Calculated properties

r2SCAN on r2SCAN+rVV10 geometries run on F-terminated amorphous HfO2 (6.7 F nm⁻²), surface Hf atom (bonded to 5 F and O, and to Cl of the adsorbate; 1.7 Å below the adsorbate-free surface's top heavy atom) beside reacted SiCl4 (split into Cl3Si (on O) and Cl (on Hf)), coverage 0.84 per nm² (remark: one small patch, and a learned potential made the glass; the surface is metastable, as it has a lower form; other products may be lower) finished: atoms-in-molecules (AIM) charge on Hf in the ground state = 2.73 e, final-state Bader charge of Hf, including the core-hole charge = 2.91 e